Calculations on the Hf-Ag-Ga compound HfAgGa (#187) with hybrid DFT (HSE06) (remark: without LO-TO splitting) yield a top zone-centre optical mode of 215 1/cm.
Calculations on Ca3AsClBr2 (#123) with DFT (PBEsol) yield a calculated energy band gap of 1.51 eV.
With DFT (r2SCAN), we obtain for the barium copper arsenide BaCuAs2 (#63) (-1% biaxial strain in the (001) plane) a calculated energy band gap of 0.00 eV.
Calculations on In6PAs5 (C222) with GFN1-xTB (tight binding) yield a polycrystalline shear modulus in the Voigt-Reuss-Hill approximation of 15.21 GPa, a polycrystalline Young's modulus (Hill) of 41.77 GPa, a Poisson's ratio (Voigt–Reuss–Hill average) of 0.373, a Vickers hardness H_V from an empirical formula of 2.297 GPa, a longitudinal sound velocity v_l (polycrystalline) of 3.711 km/s and a polycrystalline transverse sound velocity of 1.671 km/s.
Calculations on Li6Cl2I3Br (#1) with PET-OMAD-S (machine-learned potential) yield a polycrystalline shear modulus in the Voigt-Reuss-Hill approximation of 5.82 GPa, a polycrystalline Young's modulus (Hill) of 15.82 GPa, a highest phonon frequency at q = 0 for the cell used in the calculation of 368.6 1/cm, a ΔH_mix relative to Li3ClI2 (Imm2) and Li3ClBr2 (Imm2) of 2.436 meV/atom, a Poisson's ratio (Voigt–Reuss–Hill average) of 0.359 and a longitudinal sound velocity v_l (polycrystalline) of 2.955 km/s.
With DFT (r2SCAN), we obtain for Mn2MgNAs (#63) (remark: doubtful: a missing or small moment may come from starting with too little spin, or none) a formation energy per atom of -0.20 eV/atom.
Calculations on BaLiBO3 (#12) with hybrid DFT (HSE06) yield a CBM effective mass of 0.61 m0.
With rMS-RPBEl, we obtain for K2NiF4-type Rb2ZnF4 (I4/mmm) a volume per atom of 18.6 Å³ per atom.
Calculations on LaBaNO (#160) with DFT (PBEsol) yield a formation energy per atom of -1.99 eV/atom.
With DFT (PBEsol), we obtain for La4Te2Se2HF3 (#8) a volume per atom of 21.7 Å³ per atom.
Calculations on the calcium platinum germanide CaPtGe (#194) with DFT (r2SCAN) yield an out-of-plane (c-axis) ρλ product of 14.52 10⁻¹⁶ Ω m².
Calculations on the barium lutetium selenide Ba3Lu2Se6 (#139) with DFT (PBEsol) yield a B_0 of 44 GPa.